[PET-OMat-S (machine-learned potential)] intermetallic Pt₂AuAg₃ (P-3m1): elastic modulus C44 = 26.95 GPa, Poisson's ratio from the Hill-averaged bulk and shear moduli = 0.365, aggregate compressional wave velocity VP = 3.636 km/s, aggregate shear-wave velocity VS = 1.677 km/s, Debye temperature from elastic constants = 219.7 K
[MACE-MPA-0 (machine-learned potential)] Sc₂SbBi (P6₃/mmc): elastic modulus C44 = 52.88 GPa, Poisson's ratio from the Hill-averaged bulk and shear moduli = 0.263
[PBEsol] intermetallic Ni₆AuAg₃Sn₂ (P3m1): elastic modulus C44 = 37.13 GPa, frequency of the highest optical mode at Γ in the computed cell = 300.0 cm^-1, Poisson's ratio from the Hill-averaged bulk and shear moduli = 0.344, aggregate compressional wave velocity VP = 4.477 km/s, aggregate shear-wave velocity VS = 2.183 km/s, Debye temperature from elastic constants = 292.5 K
[PET-MAD-S 1.6 (machine-learned potential)] GaB₂P₂Sb (P3m1): elastic modulus C44 = 73.14 GPa, Poisson's ratio from the Hill-averaged bulk and shear moduli = 0.202, empirical-model Hv = 12.10 GPa, aggregate compressional wave velocity VP = 6.814 km/s, aggregate shear-wave velocity VS = 4.162 km/s, Debye temperature from elastic constants = 538.0 K